Compound & Space group & System & Functional & Result \\
\hline
VGe2 & P6_222, hexagonal & - & HSE12 & computed band gap 0.00 eV \\
Lu6Se5 & C2/m & - & DFT-HSE06 & density of states within about 0.4 eV of the Fermi level 0.452 states/eV per atom \\
TiNbMoAl2 & P-1, triclinic & [001] axis strained uniaxially by +1% & PET-OMAD-S (machine-learned potential) & energy relative to the unstrained cell 0.671 meV/atom; uniaxial stress, positive in tension 1.368 GPa \\
InSiTe3 & P-31m, trigonal & biaxially strained by +0.5% in the (0001) plane & HSE06+D3 & strain normal to the (0001) plane -0.221 % \\
Nb4Co3Ni3Cu2 & Pm, monoclinic & - & DFT-PBEsol & formation energy -0.13 eV/atom \\
WMo3VC5 & Amm2 & +1% uniaxial strain along [001] & DFT-PBEsol & volume 10.0 Å³/atom \\
Sn2S3 & C2/m, monoclinic & - & DFT-r2SCAN & reflectance at 589 nm 22.18 %; refractive index at 589 nm 2.628; extinction coefficient at 589 nm 0.589; refractive index at 193 nm 1.635; extinction coefficient at 193 nm 2.160 \\
NiGe2 & Fm-3m & - & DFT-PBEsol & elastic constant C44 36.87 GPa; Poisson's ratio (Hill average) 0.371; longitudinal speed of sound in a polycrystal 4.829 km/s; transverse speed of sound in a polycrystal 2.186 km/s; elastic Debye temperature 296.4 K \\